{"formula": "ordered Sn0.5Si2Ge1.5C", "sg": "Cm, no. 8", "case": "-1% uniaxial strain parallel to [001]", "xc": "WC", "density of states N(E) averaged over approximately EF ± 0.2 eV [states/eV per atom]": 0.114}
{"formula": "GaZn6Sb", "sg": "P-6m2, no. 187", "xc": "GGA-PBE", "density of states N(E) averaged over approximately EF ± 0.2 eV [states/eV per atom]": 0.374}
{"formula": "PtCu3", "sg": "Pm-3m", "xc": "rVV10", "density of states N(E) averaged over approximately EF ± 0.2 eV [states/eV per atom]": 0.444}
{"formula": "AuCu3Sn4", "sg": "P2/m", "case": "+3% uniaxial strain along [100], other dimensions held", "xc": "GGA-PBEsol", "remark": "doubtful: the k-mesh, or the interpolation on it, may be too coarse", "density of states N(E) averaged over approximately EF ± 0.2 eV [states/eV per atom]": 0.342}
{"formula": "ordered Hf1.5Ti0.5AlC", "sg": "P3m1, no. 156", "case": "(10-10) in-plane biaxial strain of -0.75%", "xc": "vdW-DF-C09", "density of states N(E) averaged over approximately EF ± 0.2 eV [states/eV per atom]": 0.321}
{"formula": "S", "sg": "Pbam, no. 55", "xc": "GGA-PBE", "density of states N(E) averaged over approximately EF ± 0.2 eV [states/eV per atom]": 0.453, "average Fermi velocity [10⁵ m/s]": 8.358}
{"formula": "PtPdNi2Si4", "sg": "Pm", "case": "+1.6% biaxial strain in the (010) plane", "xc": "GGA-PBE", "density of states N(E) averaged over approximately EF ± 0.2 eV [states/eV per atom]": 0.288}
{"formula": "WPtSe4", "sg": "P2/m, no. 10", "xc": "optB88-vdW", "density of states N(E) averaged over approximately EF ± 0.2 eV [states/eV per atom]": 0.557}
{"formula": "Hf2BiKSe6", "sg": "P4/mmm, no. 123", "xc": "GGA-PBE", "remark": "doubtful", "density of states N(E) averaged over approximately EF ± 0.2 eV [states/eV per atom]": 0.115}
{"formula": "HfW2CN2", "sg": "P3m1", "case": "at 9 GPa", "xc": "r²SCAN", "density of states N(E) averaged over approximately EF ± 0.2 eV [states/eV per atom]": 0.397}
{"formula": "RuZrC", "sg": "P-62m, no. 189", "xc": "GGA-PBEsol", "density of states N(E) averaged over approximately EF ± 0.2 eV [states/eV per atom]": 0.508}
{"formula": "Co2AsI", "case": "sheet", "xc": "PW91", "density of states N(E) averaged over approximately EF ± 0.2 eV [states/eV per atom]": 0.954}
{"formula": "TaTiPb2O6", "sg": "P4/mmm, no. 123", "case": "-0.8% uniaxial strain parallel to [110]", "xc": "SCAN", "density of states N(E) averaged over approximately EF ± 0.2 eV [states/eV per atom]": 0.273, "spin polarisation near the Fermi level [%]": 50.63}
{"formula": "GaCuCoSb", "sg": "Pmc21, no. 26", "xc": "GGA-PBEsol", "density of states N(E) averaged over approximately EF ± 0.2 eV [states/eV per atom]": 0.336}
{"formula": "CaRu2HfO6", "sg": "R32", "xc": "GGA-PBE", "density of states N(E) averaged over approximately EF ± 0.2 eV [states/eV per atom]": 0.502, "spin polarisation near the Fermi level [%]": -65.37, "highest spin magnetic moment among all atomic sites [μB]": 0.745}
{"formula": "B2 TiRu", "sg": "Pm-3m", "case": "at 4.5 GPa", "xc": "DFT-LDA", "density of states N(E) averaged over approximately EF ± 0.2 eV [states/eV per atom]": 0.274, "average Fermi velocity [10⁵ m/s]": 7.019, "direction-averaged Drude plasma frequency [eV]": 5.321, "bulk resistivity × MFP, directional mean [10⁻¹⁶ Ω m²]": 13.15}